Simulation summary

formula; symmetry; functional; result
Mn23B6; Fm-3m; DFT (r2SCAN); "mean atoms-in-molecules (AIM) charge on Mn 0.30 e; mean atoms-in-molecules (AIM) charge on B -1.16 e"
BaGa2Te2S2; Cccm; r²SCAN+rVV10; "mean atoms-in-molecules (AIM) charge on Ba 1.50 e; mean atoms-in-molecules (AIM) charge on Ga 1.01 e; mean atoms-in-molecules (AIM) charge on Te -0.73 e; mean atoms-in-molecules (AIM) charge on S -1.04 e"
tetragonal Sr2MnPt4Si3; P-4m2, No. 115; DFT (r2SCAN); "mean atoms-in-molecules (AIM) charge on Sr 1.41 e; mean atoms-in-molecules (AIM) charge on Mn 0.82 e; mean atoms-in-molecules (AIM) charge on Pt -1.43 e; mean atoms-in-molecules (AIM) charge on Si 0.69 e"
monoclinic C6H9Cl3O3; P21, No. 4; r²SCAN+rVV10; "mean atoms-in-molecules (AIM) charge on C 0.52 e; mean atoms-in-molecules (AIM) charge on H 0.11 e; mean atoms-in-molecules (AIM) charge on O -1.19 e; mean atoms-in-molecules (AIM) charge on Cl -0.18 e"
LiCa2FeN2; P42/mnm; DFT (r2SCAN); "mean atoms-in-molecules (AIM) charge on Li 0.86 e; mean atoms-in-molecules (AIM) charge on Ca 1.42 e; mean atoms-in-molecules (AIM) charge on Fe 0.12 e; mean atoms-in-molecules (AIM) charge on N -1.91 e"
Sc2Hf4Ga3N3; C2/c; DFT (r2SCAN); "mean atoms-in-molecules (AIM) charge on Sc 1.57 e; mean atoms-in-molecules (AIM) charge on Hf 1.60 e; mean atoms-in-molecules (AIM) charge on Ga -1.17 e; mean atoms-in-molecules (AIM) charge on N -2.00 e"
monoclinic Na5AgO4; C2/m, No. 12; DFT (r2SCAN); "mean atoms-in-molecules (AIM) charge on Na 0.84 e; mean atoms-in-molecules (AIM) charge on Ag 0.94 e; mean atoms-in-molecules (AIM) charge on O -1.29 e"
tetragonal Ti5Pd4Pt; P4/mmm, No. 123; DFT (r2SCAN); "mean atoms-in-molecules (AIM) charge on Ti 1.29 e; mean atoms-in-molecules (AIM) charge on Pd -1.25 e; mean atoms-in-molecules (AIM) charge on Pt -1.45 e"
Ti12Al3Sn; Pmmm; DFT (r2SCAN); "mean atoms-in-molecules (AIM) charge on Ti 0.52 e; mean atoms-in-molecules (AIM) charge on Al -1.46 e; mean atoms-in-molecules (AIM) charge on Sn -1.85 e"
monoclinic LiBa2GaSe4; P21/m, No. 11; r²SCAN+rVV10; "mean atoms-in-molecules (AIM) charge on Li 0.88 e; mean atoms-in-molecules (AIM) charge on Ba 1.47 e; mean atoms-in-molecules (AIM) charge on Ga 1.10 e; mean atoms-in-molecules (AIM) charge on Se -1.23 e"
triclinic Ca3Ga3N5; P-1, No. 2; DFT (r2SCAN); "mean atoms-in-molecules (AIM) charge on Ca 1.49 e; mean atoms-in-molecules (AIM) charge on Ga 1.51 e; mean atoms-in-molecules (AIM) charge on N -1.80 e"
monoclinic CuAg5Ga4; C2/m, No. 12; DFT (r2SCAN); "mean atoms-in-molecules (AIM) charge on Cu -0.11 e; mean atoms-in-molecules (AIM) charge on Ag -0.06 e; mean atoms-in-molecules (AIM) charge on Ga 0.10 e"
tetragonal Ba2Pt4In3Bi; P-4m2, No. 115; DFT (r2SCAN); "mean atoms-in-molecules (AIM) charge on Ba 1.34 e; mean atoms-in-molecules (AIM) charge on Pt -1.15 e; mean atoms-in-molecules (AIM) charge on In 0.55 e; mean atoms-in-molecules (AIM) charge on Bi 0.26 e"
orthorhombic CoTaSe4; Pmn21, No. 31; r²SCAN+rVV10; "mean atoms-in-molecules (AIM) charge on Co 0.46 e; mean atoms-in-molecules (AIM) charge on Ta 1.84 e; mean atoms-in-molecules (AIM) charge on Se -0.58 e"
orthorhombic In3GaO6; Cmc21, No. 36; DFT (r2SCAN); "mean atoms-in-molecules (AIM) charge on In 1.98 e; mean atoms-in-molecules (AIM) charge on Ga 1.87 e; mean atoms-in-molecules (AIM) charge on O -1.30 e"
Mn4Rh4Pt5; I4/m; DFT (r2SCAN); "mean atoms-in-molecules (AIM) charge on Mn 0.95 e; mean atoms-in-molecules (AIM) charge on Rh -0.21 e; mean atoms-in-molecules (AIM) charge on Pt -0.59 e"
rhombohedral NiFe3Sb2(PO4)6; R3, No. 146; r²SCAN+U; "mean atoms-in-molecules (AIM) charge on Ni 1.47 e; mean atoms-in-molecules (AIM) charge on Fe 2.06 e; mean atoms-in-molecules (AIM) charge on Sb 2.27 e; mean atoms-in-molecules (AIM) charge on P 3.89 e; mean atoms-in-molecules (AIM) charge on O -1.48 e"
tetragonal LaHfNbIr2; I-4m2, No. 119; DFT (r2SCAN); "mean atoms-in-molecules (AIM) charge on La 1.49 e; mean atoms-in-molecules (AIM) charge on Hf 1.49 e; mean atoms-in-molecules (AIM) charge on Nb 1.06 e; mean atoms-in-molecules (AIM) charge on Ir -2.02 e"
trigonal CuZnF6; P-31c, No. 163; DFT (r2SCAN); "mean atoms-in-molecules (AIM) charge on Cu 1.83 e; mean atoms-in-molecules (AIM) charge on Zn 1.69 e; mean atoms-in-molecules (AIM) charge on F -0.59 e"
AmZr7O16; P1; DFT (r2SCAN); "mean atoms-in-molecules (AIM) charge on Am 2.40 e; mean atoms-in-molecules (AIM) charge on Zr 2.69 e; mean atoms-in-molecules (AIM) charge on O -1.33 e"
monoclinic CsGaSe3; P21/c, No. 14; r²SCAN+rVV10; "mean atoms-in-molecules (AIM) charge on Cs 0.82 e; mean atoms-in-molecules (AIM) charge on Ga 1.05 e; mean atoms-in-molecules (AIM) charge on Se -0.63 e"
rhombohedral RbBa2Mg2F9; R3m, No. 160; DFT (r2SCAN); "mean atoms-in-molecules (AIM) charge on Rb 0.90 e; mean atoms-in-molecules (AIM) charge on Ba 1.73 e; mean atoms-in-molecules (AIM) charge on Mg 1.79 e; mean atoms-in-molecules (AIM) charge on F -0.88 e"
monoclinic Zr6C5; C2/c, No. 15; DFT (r2SCAN); "mean atoms-in-molecules (AIM) charge on Zr 1.76 e; mean atoms-in-molecules (AIM) charge on C -2.11 e"
defect chalcopyrite MgGa2Se4; -; r²SCAN+rVV10; "mean atoms-in-molecules (AIM) charge on Mg 1.64 e; mean atoms-in-molecules (AIM) charge on Ga 1.08 e; mean atoms-in-molecules (AIM) charge on Se -0.95 e"